DFT results

compound; system; functional; remark; result
interstitial C at the metastable form of the coincidence interface of Al-terminated θ-CuAl2(001) with N-terminated WC-type TaN(0001); one solute atom per 1.08 nm², matched at 3:15 surface cells, rotated by 15°, TaN strained by 0.1% and -3.7%; RPBE; "the same calculation in r2SCAN missed its lab check; an idealized interface, with no sites tried inside the TaN; the clean interface may be only metastable; a lower structure may exist; the fracture surfaces are metastable; a lower, rearranged form isn't counted; the conductor would break within itself first"; change in ideal work of separation per segregant atom, Rice-Wang thermodynamic model, segregant on the CuAl2 fracture surface (negative if embrittling) -0.15 eV
carbon at a Σ = 19 (331)[1-10] symmetrical tilt boundary in an fcc copper bicrystal; one solute per 1.11 nm² of boundary area; RPBE; only its sign in r2SCAN was checked against measurements; effect of solute on work of separation, per solute atom, Rice-Wang (positive = cohesion-enhancing, negative = embrittling), ground-state solute site on either fracture surface 0.21 eV
interstitial C at the coincidence interface of tetragonal MoSi2(110) with Ti(0001); one solute atom per 0.71 nm², with Ti strained 2.8% and 2.5% to fit a 4:9 surface-cell match at 0.1° rotation; r²SCAN; "this method missed its lab check; an idealized interface, with no sites tried inside the Ti; the conductor would break within itself first"; "change in ideal work of separation per segregant atom, Rice-Wang thermodynamic model, segregant on the MoSi2 fracture surface (negative if embrittling) 1.09 eV; change in work of separation per unit area, solute on the MoSi2 fracture surface 0.25 J/m^2"
F segregant at the Ta-terminated Mo(110)/WC-type TaN(0001) coincidence interface; interfacial solute density of one atom per 1.05 nm², 15:14 surface cells in coincidence at 0.4°, TaN side strained by 1.4% and -0.7%; PBEsol; "the same calculation in r2SCAN missed its lab check; an idealized interface, with no sites tried inside the TaN"; change in ideal work of separation per segregant atom, Rice-Wang thermodynamic model, segregant on the TaN fracture surface (negative if embrittling) -4.51 eV
Ni at the Ru/TiN coincidence phase boundary, (0001) plane of Ru against the Ti-terminated (111) plane of TiN; interfacial solute density of one atom per 1.01 nm², 16:13 surface cells in coincidence at 13.9°, TiN side strained by 0.3% and 0.3%; RPBE; "the same calculation in r2SCAN missed its lab check; an idealized interface, with no sites tried inside the TiN; the conductor would break within itself first"; change in ideal work of separation per segregant atom, Rice-Wang thermodynamic model, segregant on the TiN fracture surface (negative if embrittling) 0.11 eV
Si at the coincidence interface of Cu(111) with C-terminated 3C-SiC(-1-1-1); one solute atom per 0.72 nm², matched at 13:9 surface cells, rotated by 13.9°, SiC strained by -1.4% and -1.4%; PBEsol; "the same calculation in r2SCAN missed its lab check; an idealized interface, with no sites tried inside the SiC"; Rice-Wang strengthening energy per solute atom (positive = strengthening, negative = embrittling), solute remaining on the Cu surface 0.18 eV
P substituting for Mo at the (103)[010] symmetric tilt grain boundary in C11b MoSi2; one solute atom per 0.99 nm²; r²SCAN; not checked against measurements; "effect of solute on work of separation, per solute atom, Rice-Wang (positive = cohesion-enhancing, negative = embrittling), ground-state solute site on either fracture surface -3.44 eV; ΔW_sep per unit area with the solute on its preferred fracture surface, at the most stable site -0.56 J/m^2; surface segregation energy from a substitutional site in bulk MoSi2, solute at its most stable site on either fracture surface (negative if bound) -4.94 eV"
C segregant at the Ta-terminated Ir(111)/WC-type TaN(0001) coincidence interface; interfacial solute density of one atom per 1.02 nm², 16:13 surface cells in coincidence at 13.9°, TaN side strained by 2.7% and 2.7%; r²SCAN; "this method missed its lab check; an idealized interface, with no sites tried inside the TaN; the host has moments that may be an artifact; the conductor would break within itself first"; "Rice-Wang strengthening energy per solute atom (positive = strengthening, negative = embrittling), solute remaining on the Ir surface -0.17 eV; change in work of separation per area for cleavage that leaves the solute on iridium -0.03 J/m^2"
Sn segregated at the Σ7 (21-30)[0001] symmetric tilt grain boundary in hcp Ru; one solute per 0.61 nm² of boundary area; r²SCAN; "only its sign was checked against measurements; the host has moments that may be an artifact"; "effect of solute on work of separation, per solute atom, Rice-Wang (positive = cohesion-enhancing, negative = embrittling), ground-state solute site on either fracture surface -1.35 eV; ΔW_sep per unit area with the solute on its preferred fracture surface, at the most stable site -0.35 J/m^2"
Mn at the coincidence interface of Ir(111) with Ti-terminated TiN(111); one solute atom per 1.02 nm², matched at 16:13 surface cells, rotated by 13.9°, TiN strained by 0.8% and 0.8%; PBEsol; "the same calculation in r2SCAN missed its lab check; an idealized interface, with no sites tried inside the TiN; the conductor would break within itself first"; Rice-Wang strengthening energy per solute atom (positive = strengthening, negative = embrittling), solute remaining on the Ir surface 0.07 eV
interfacial Co at coincident Cu(111)/w-AlN(000-1) (N-terminated); interfacial solute density of one atom per 0.72 nm², 13:9 surface cells in coincidence at 13.9°, AlN side strained by -2.2% and -2.2%; PBEsol; "the same calculation in r2SCAN missed its lab check; an idealized interface, with no sites tried inside the AlN; the fracture surfaces are metastable; the conductor would break within itself first; includes a transfer of charge that parted faces wouldn't have"; change in ideal work of separation per segregant atom, Rice-Wang thermodynamic model, segregant on the AlN fracture surface (negative if embrittling) -2.13 eV
interstitial H at the coincidence interface of tetragonal MoSi2(110) with β-Si3N4(0001); interfacial solute density of one atom per 0.53 nm², 3:1 surface cells in coincidence at 29.9°, Si3N4 side strained by 3.1% and 2.8%; PBEsol; "the same calculation in r2SCAN missed its lab check; an idealized interface, with no sites tried inside the Si3N4; the fracture surfaces are metastable"; change in ideal work of separation per segregant atom, Rice-Wang thermodynamic model, segregant on the MoSi2 fracture surface (negative if embrittling) 0.14 eV
Si-site Sb at the (110) twin boundary in NiSi (MnP structure type); one solute per 0.68 nm² of boundary area; RPBE; "not checked against measurements; the fracture surfaces are metastable"; effect of solute on work of separation, per solute atom, Rice-Wang (positive = cohesion-enhancing, negative = embrittling), ground-state solute site on either fracture surface -1.92 eV
Cu-doped Σ9 (114)[1-10] symmetric tilt grain boundary of fcc Rh; one solute per 1.23 nm² of boundary area; r²SCAN; "only its sign was checked against measurements; the host has moments that may be an artifact; the fracture surfaces are metastable"; "Rice-Wang strengthening energy per solute atom (positive = strengthening, negative = embrittling), solute left at its as-cleaved site -0.28 eV; change in work of separation per unit area (solute left in its as-cleaved position) -0.04 J/m^2"
N at the coincidence interface of Ir(111) with Si-terminated 3C-SiC(111); one solute atom per 0.77 nm², matched at 4:3 surface cells, rotated by 30°, SiC strained by 1.9% and 1.9%; r²SCAN; "this method missed its lab check; an idealized interface, with no sites tried inside the SiC; the conductor would break within itself first; includes a transfer of charge that parted faces wouldn't have"; "change in ideal work of separation per segregant atom, Rice-Wang thermodynamic model, segregant on the SiC fracture surface (negative if embrittling) -2.06 eV; change in work of separation per unit area, solute on the SiC fracture surface -0.43 J/m^2"
H at the Mo(110)/α-Al2O3(0001) coincidence interface with Al-terminated α-Al2O3; interfacial solute density of one atom per 0.77 nm², 11:4 surface cells in coincidence at 7.1°, Al2O3 side strained by 2.4% and -3.9%; PBEsol; "the same calculation in r2SCAN missed its lab check; an idealized interface, with no sites tried inside the Al2O3; the cell's two interfaces act on each other across the thin layer"; Rice-Wang strengthening energy per solute atom (positive = strengthening, negative = embrittling), solute remaining on the Mo surface -0.11 eV
B solute at the Σ11 (332)/[1-10] symmetrical tilt grain boundary of bcc Mo; one solute per 0.93 nm² of boundary area; RPBE; only its sign in r2SCAN was checked against measurements; Rice-Wang strengthening energy per solute atom (positive = strengthening, negative = embrittling), solute left at its as-cleaved site 0.36 eV
interstitial C at the Σ11 (113)[1-10] symmetric tilt grain boundary in fluorite NiSi2; one solute per 0.72 nm² of boundary area; RPBE; not checked against measurements; Rice-Wang strengthening energy per solute atom (positive = strengthening, negative = embrittling), solute left at its as-cleaved site -0.03 eV
interstitial O at the coincidence interface of tetragonal MoSi2(110) with bcc Ta(110); one solute atom per 1.06 nm², with Ta strained 1.4% and -3.1% to fit a 3:7 surface-cell match at 24.7° rotation; RPBE; "the same calculation in r2SCAN missed its lab check; an idealized interface, with no sites tried inside the Ta; the conductor would break within itself first"; Rice-Wang strengthening energy per solute atom (positive = strengthening, negative = embrittling), solute remaining on the Ta surface -1.44 eV
Ti substituting for Sc at the Σ5 (310)[001] symmetric tilt grain boundary in L12 Al3Sc; one solute atom per 1.06 nm²; RPBE; not checked against measurements; effect of solute on work of separation, per solute atom, Rice-Wang (positive = cohesion-enhancing, negative = embrittling), ground-state solute site on either fracture surface 0.11 eV
Co at the Cu(001)/TiN(001) coincidence interface; interfacial solute density of one atom per 0.83 nm², 13:9 surface cells in coincidence at 33.7°, TiN side strained by 1.5% and 1.5%; r²SCAN; "this method missed its lab check; an idealized interface, with no sites tried inside the TiN"; "Rice-Wang strengthening energy per solute atom (positive = strengthening, negative = embrittling), solute remaining on the Cu surface 0.46 eV; change in work of separation per area for cleavage that leaves the solute on copper 0.09 J/m^2"
interstitial O at the coincidence interface of Si-terminated CoSi2(111) with two sheets of graphene; 1 solute per 1.10 nm², 3:7 surface-cell coincidence, twist 10.9°, graphene strain 0.1% and 0.1%; rev-vdW-DF2; "the same calculation in r2SCAN missed its lab check; an idealized interface, with no sites tried inside the graphene"; Rice-Wang work-of-separation change ΔW_sep per segregated atom ending up on the exposed graphene (positive if strengthening) 3.32 eV
Co at the coincidence interface of Cu(111) with bcc Ta(110); one solute atom per 0.78 nm², with Ta strained 3.1% and -2.7% to fit a 14:10 surface-cell match at 10.2° rotation; r²SCAN; "this method missed its lab check; an idealized interface, with no sites tried inside the Ta; the conductor would break within itself first"; "Rice-Wang strengthening energy per solute atom (positive = strengthening, negative = embrittling), solute remaining on the Cu surface 0.28 eV; change in work of separation per area for cleavage that leaves the solute on copper 0.06 J/m^2"
interstitial F at the coincidence interface of Si-terminated CoSi2(111) with N-terminated wurtzite AlN(000-1); interfacial solute density of one atom per 1.10 nm², 9:13 surface cells in coincidence at 13.9°, AlN side strained by 0.7% and 0.7%; PBEsol; "the same calculation in r2SCAN missed its lab check; an idealized interface, with no sites tried inside the AlN; a lower, rearranged form isn't counted; a lower, rearranged form on a fracture surface isn't counted; the conductor would break within itself first; includes a transfer of charge that parted faces wouldn't have"; change in ideal work of separation per segregant atom, Rice-Wang thermodynamic model, segregant on the AlN fracture surface (negative if embrittling) -0.02 eV
Cl substituting for Sc at the coincidence interface of Al3Sc(111) with Ti-terminated TiN(111); interfacial solute density of one atom per 0.87 nm², 1:4 surface cells in coincidence at 0°, TiN side strained by -3.4% and -3.4%; PBEsol; "the same calculation in r2SCAN missed its lab check; an idealized interface, with no sites tried inside the TiN; the conductor would break within itself first"; change in ideal work of separation per segregant atom, Rice-Wang thermodynamic model, segregant on the TiN fracture surface (negative if embrittling) -1.95 eV
Cl at the Rh(111)/α-quartz SiO2(0001) coincidence interface with O-terminated SiO2; interfacial solute density of one atom per 0.81 nm², 13:4 surface cells in coincidence at 13.9°, SiO2 side strained by -1.5% and -1.5%; r²SCAN; "this method missed its lab check; an idealized interface, with no sites tried inside the SiO2; a lower, rearranged form isn't counted; the host has moments that may be an artifact; the fracture surfaces are metastable; the bare oxygen-rich face may have a lower form"; "Rice-Wang strengthening energy per solute atom (positive = strengthening, negative = embrittling), solute remaining on the Rh surface -3.39 eV; change in work of separation per area for cleavage that leaves the solute on rhodium -0.67 J/m^2"
interstitial F at the Σ9 (221)[1-10] symmetric tilt grain boundary in fluorite CoSi2; one solute per 1.27 nm² of boundary area; PBEsol; not checked against measurements; effect of solute on work of separation, per solute atom, Rice-Wang (positive = cohesion-enhancing, negative = embrittling), ground-state solute site on either fracture surface -2.71 eV
Cl substituting for Ru at the Σ5 (310)[001] symmetric tilt grain boundary in CsCl-type RuAl; one solute atom per 0.84 nm²; RPBE; not checked against measurements; effect of solute on work of separation, per solute atom, Rice-Wang (positive = cohesion-enhancing, negative = embrittling), ground-state solute site on either fracture surface -3.52 eV
N-decorated coherent Ir(111)/Ru(0001) interface; one solute atom per 0.77 nm², with Ru strained 0.5% and 0.5% to fit a 1:1 surface-cell match at 0° rotation; PBEsol; "the same calculation in r2SCAN missed its lab check; an idealized interface, with no sites tried inside the Ru; the conductor would break within itself first"; Rice-Wang strengthening energy per solute atom (positive = strengthening, negative = embrittling), solute remaining on the Ru surface -3.43 eV
substitutional Ru on the Ir site at the Σ3 (112)[1-10] symmetric tilt grain boundary of CsCl-type IrAl; one solute per 0.88 nm² of boundary area; r²SCAN; not checked against measurements; "effect of solute on work of separation, per solute atom, Rice-Wang (positive = cohesion-enhancing, negative = embrittling), ground-state solute site on either fracture surface 0.39 eV; ΔW_sep per unit area with the solute on its preferred fracture surface, at the most stable site 0.07 J/m^2; surface segregation energy from a substitutional site in bulk IrAl, solute at its most stable site on either fracture surface (negative if bound) 0.55 eV"
Te-doped Σ9 (221)[1-10] symmetric tilt grain boundary of fcc Ag; one solute per 0.76 nm² of boundary area; RPBE; only its sign in r2SCAN was checked against measurements; Rice-Wang strengthening energy per solute atom (positive = strengthening, negative = embrittling), solute left at its as-cleaved site -0.92 eV
substitutional Cu on the Ni sublattice at the Σ7 (321)/[-111] STGB in CsCl-type NiAl; one solute per 0.92 nm² of boundary area; RPBE; not checked against measurements; Rice-Wang strengthening energy per solute atom (positive = strengthening, negative = embrittling), solute left at its as-cleaved site 0.09 eV